Calculated properties

Bi₂AsSe₂ (space group #12), at p = 4 GPa / r2SCAN+D3(BJ) / maximum distance from Bi to its first-shell neighbors 3.025 Å / relative change in volume ΔV/V0 -8.290 %
Bi₂AgS₃Cl (space group #11), -1% (001) biaxial strain / PBEsol / maximum distance from Bi to its first-shell neighbors 3.208 Å / ε⊥ (normal to the (001) plane) 1.158 %
LaAuSbBi (space group Pmm2), -3% uniaxial strain along [001] / r2SCAN / maximum distance from Bi to its first-shell neighbors 3.480 Å / mean transverse strain ε_trans 1.173 %
Bi₂Zr₃Sb (space group #63), -4.5% [010] uniaxial strain / r2SCAN / maximum distance from Bi to its first-shell neighbors 3.285 Å / mean transverse strain ε_trans 1.108 %
Y8C2BiPb3 (space group Amm2), +0.8% biaxial strain in the (001) plane / r2SCAN / maximum distance from Bi to its first-shell neighbors 3.446 Å / ε⊥ (normal to the (001) plane) -0.309 %
BiSe₂ (space group #12), -3.6% [010] uniaxial strain / HSE06+D3 / maximum distance from Bi to its first-shell neighbors 2.972 Å / mean transverse strain ε_trans 0.801 %
Bi₂Te₃ (space group #12), at p = 1 GPa / rev-vdW-DF2 / maximum distance from Bi to its first-shell neighbors 3.349 Å / relative change in volume ΔV/V0 -3.378 %
BiSnIn (space group #62), +1.5% (010) biaxial strain / r2SCAN / maximum distance from Bi to its first-shell neighbors 3.969 Å
BiCuO₂ (space group #11), -1.5% (001) biaxial strain / PBEsol / maximum distance from Bi to its first-shell neighbors 2.669 Å / ε⊥ (normal to the (001) plane) 2.064 %
BaSrBi4O12 (space group C2/m), -1.6% biaxial strain in the (001) plane / r2SCAN / maximum distance from Bi to its first-shell neighbors 2.128 Å / ε⊥ (normal to the (001) plane) 1.742 %
Ba2BiTaO6 (space group Pmm2) / PBEsol / maximum distance from Bi to its first-shell neighbors 2.406 Å
Ba4SnGeBi4 (space group Cm), +1.2% biaxial strain in the (010) plane / r2SCAN / maximum distance from Bi to its first-shell neighbors 2.991 Å / ε⊥ (normal to the (010) plane) -0.857 %
NbBiO₄ (space group #36), +1% [100] uniaxial strain / HSE06 / maximum distance from Bi to its first-shell neighbors 2.786 Å / mean transverse strain ε_trans -0.442 %
low-temperature monoclinic BiBaO₃ (space group #14), +2% (001) biaxial strain / r2SCAN / maximum distance from Bi to its first-shell neighbors 2.350 Å / ε⊥ (normal to the (001) plane) -1.314 %
Sc5BiSe4 (space group Immm) / r2SCAN / maximum distance from Bi to its first-shell neighbors 2.939 Å